Simulation summary

[DFT-PBEsol] RbKAgP (space group P21/m): computed energy gap = 1.15 eV
[DFT-r2SCAN] NiPt3Cu12 (space group Im-3m): density = 11.95 g cm⁻³, average nearest-neighbor distance ⟨dNN⟩ = 2.552 Å, a-axis lattice constant = 7.313 Å, average nearest-neighbor distance around Pt (CN = 12) = 2.600 Å, average nearest-neighbor distance around Ni (CN = 12) = 2.544 Å
[DFT-PBEsol] cubic intermetallic TiFeCoGa (space group F-43m), (110) face, film thickness 4.1 Å: work function = 4.33 eV
[r²SCANh] rhombohedral scandium gallium aluminum nitride (ScGa3Al2N6) (space group R3), carbon substituting for nitrogen (site 2 of 4), 1 in every 24 substituted: computed width of the largest electronic gap close to EF = 2.480 eV, computed energy separation between the highest filled and lowest empty states = 1.173 eV, net spin magnetic moment per cell = 1 μB, largest local magnetic moment (spin contribution) = 0.429 μB
[HISS+SOC] orthorhombic calcium bismuth oxide (CaBi2O4) (space group Fdd2), (010) face, film thickness 6.0 Å: CBM depth below vacuum = 2.83 eV
[DFT-PBEsol] monoclinic PdNi3Ti2Si2Ge2 (space group C2): formation energy from the elements = -0.54 eV per atom
[DFT-HSE06] hexagonal zirconium niobium nitride (ZrNb3N4) (space group P-6m2), phosphorus substituting for nitrogen (next to 6 Nb), 1 in every 16 substituted: near-Fermi-level density of states (DOS, window half-width ≈ 0.4 eV) = 0.201 states/eV per atom
[PET-OMat-S (machine-learned potential)] W7Ni6 (space group R-3m): min. optical phonon freq. at Γ (imag. as negative) = 75.42 cm^-1
[DFT-HSE06] Ca3Cu2 (space group P4/mbm), Zn substituting for Cu, 1 in 12: ΔE_sub = -0.26 eV
[DFT-HSE06] Ga2Al2P3Sb (space group P3m1): computed width of the largest electronic gap close to EF = 0.579 eV, computed energy separation between the highest filled and lowest empty states = 0.579 eV
[DFT-PBEsol] TaO2 (space group P21/c), (001) surface, 10.1 Å film: γ_surf = 1.03 J/m2
[r²SCAN+rVV10] MgYAu2 (space group P63/mmc), Cd substituting for Mg, 1 in 8: near-Fermi-level density of states (DOS, window half-width ≈ 0.4 eV) = 0.498 states/eV per atom
[DFT-HSE06] tetragonal magnesium beryllium tin arsenide (MgBeSn2As4) (space group I-4), silver substituting for magnesium, 1 in every 4 substituted (remark: doubtful: it includes the strain energy of another functional's geometry): ΔE_sub = 2.06 eV
[DFT-HSE06] chalcopyrite MgSiAs2 (space group I-42d), rhodium substituting for magnesium, 1 in every 16 substituted: net spin magnetic moment per cell = 1 μB, largest local magnetic moment (spin contribution) = 0.564 μB
[SevenNet-0 (machine-learned potential)] cubic intermetallic Cr2FeAl (space group F-43m), (110) face, film thickness 4.0 Å: γ_surf = 2.32 J/m2
[DFT-HSE06] rhombohedral cadmium zinc tin oxide (CdZn3SnO6) (space group R3m), neutral cadmium on the zinc site (site 3 of 3), vs. pure elements, 33 atoms/cell (remark: doubtful: it includes the strain energy of another functional's geometry): formation energy = 0.95 eV